Calculated properties

tetragonal MnGaSi (space group I4/mmm) | DFT (r2SCAN) | mass per unit volume: 6.40 g/cm^3 | ΔE vs. competing phases: 122 meV atom⁻¹ | atomisation energy per atom: 3.69 eV/atom | density of states at the Fermi level: 0.42 per eV per atom
tetragonal samarium oxybromide (space group P4/nmm) | r²SCAN+rVV10 | mass per unit volume: 6.66 g/cm^3 | ΔE vs. competing phases: -141 meV atom⁻¹; vs experimental value: density = 6.616 g/cm³
rhombohedral MgTi4O3 (space group R-3m) | DFT (r2SCAN) | mass per unit volume: 4.80 g/cm^3 | atomisation energy per atom: 5.82 eV/atom | density of states at the Fermi level: 0.271 per eV per atom
monoclinic TlBa2PbO6 (space group C2/m) | DFT (r2SCAN) | mass per unit volume: 8.20 g/cm^3 | ΔE vs. competing phases: 83 meV atom⁻¹ | atomisation energy per atom: 4.29 eV/atom | density of states at the Fermi level: 0.32 per eV per atom